DFT results

ZrI2 in P63/mmc; rev-vdW-DF2; formation energy -0.91 eV/atom; vs measured: ZrI2 (phase not stated): formation enthalpy -259.41 kJ/mol (298 K)
Sr3Ca4Zn8Os(CO3)16 in R-3; r2SCAN; formation energy -1.88 eV/atom
MnSn(BO3)2 in R-3; r2SCAN+U; formation energy -2.38 eV/atom
AlMo4N6 in P-31m; r2SCAN; formation energy -0.72 eV/atom
NaP3H2 in Cc; r2SCAN; formation energy -0.20 eV/atom
NaGaSi2O6 in C2/c; r2SCAN; formation energy -2.69 eV/atom
scheelite-type AgIO4; r2SCAN; formation energy -0.16 eV/atom
Y3IrIn5 in P-62m; r2SCAN; formation energy -0.70 eV/atom